Simulation summary

DFT-PBEsol gives the (001) surface of Zr2N2O (space group Pnma) (12.6 Å film) an electron affinity of 3.84 eV.